Task: estimate the MACE-MPA-0 (machine-learned potential) result for Al₈Cu₃Co₃Ni₂ in Amm2.
Answer: volume 12.2 Å³/atom

Task: estimate the PET-OMat-S (machine-learned potential) result for Al₄La₃Ge₂ in C2/m.
Answer: volume 24.3 Å³/atom

Q: What does PET-OMAD-S (machine-learned potential) give for ordered TiAgCuAl₀.₂₅Ga₀.₇₅ in P4̄3m?
A: The volume is 14.7 Å³/atom.

Task: estimate the PBEsol result for AlZn₂Y₂ in P4/mbm.
Answer: volume 20.9 Å³/atom

Q: What does MACE-MPA-0 (machine-learned potential) give for La4Ir3RhAu2 in Cm?
A: The volume is 23.7 Å³/atom.

Q: What does PET-OMat-S (machine-learned potential) give for In₂CrS₄ in Imma?
A: The volume is 22.3 Å³/atom.

Q: What does HSE06 give for ordered Mg₀.₅Zn₀.₅Te in Fdd2?
A: The volume is 31.3 Å³/atom.

Q: What does MACE-MPA-0 (machine-learned potential) give for ordered PbSe₀.₁₂₅S₀.₁₂₅Te₀.₇₅ in P1̄?
A: The volume is 33.7 Å³/atom.

Task: estimate the MACE-MPA-0 (machine-learned potential) result for Cu₂Hf in P6/mmm.
Answer: volume 15.3 Å³/atom

Q: What does r²SCAN+D3(BJ) give for Mg2SbAsSe6 in R3?
A: The volume is 25.5 Å³/atom.

Q: What does LDA+SOC give for In₃KCs in I4/mmm?
A: The volume is 35.1 Å³/atom.

Task: estimate the r2SCAN result for AlTiBr₅Cl in P1.
Answer: volume 25.4 Å³/atom

Q: What does HSE06 give for ordered Ba₀.₂₅Ca₀.₇₅Se in P4/mmm?
A: The volume is 29.2 Å³/atom.

Q: What does r2SCAN give for CdCs₂AsH in P2₁/m?
A: The volume is 34.9 Å³/atom.

Task: estimate the r2SCAN result for Rh₃Cr₂ in I4/mmm.
Answer: volume 12.8 Å³/atom

Task: estimate the r²SCAN+SOC result for Bi₃Y₆TeSe₂ in C2/m.
Answer: volume 28.5 Å³/atom

Task: estimate the PET-OMat-S (machine-learned potential) result for NpS2 in P4/nmm.
Answer: volume 19.8 Å³/atom

Task: estimate the rev-vdW-DF2 result for ordered HfS₀.₂Se₁.₈ in Cm.
Answer: volume 24.6 Å³/atom

Task: estimate the r²SCAN+D3(BJ) result for Ga2Te5 in Cmc21.
Answer: volume 32.4 Å³/atom

Task: estimate the PBEsol result for GaIn₂N₃ in P3̄m1.
Answer: volume 11.5 Å³/atom

Q: What does PBEsol give for ordered Hf₀.₅Zr₀.₅N in P6̄m2?
A: The volume is 11.6 Å³/atom.

Task: estimate the PBEsol result for Al5Ga3P4As4 in Cm.
Answer: volume 22.0 Å³/atom

Task: estimate the r2SCAN result for ordered Ba₀.₅Sr₀.₅SnZnSb₂ in Cm.
Answer: volume 30.9 Å³/atom

Task: estimate the r2SCAN result for Ru₄W in I4/m.
Answer: volume 14.1 Å³/atom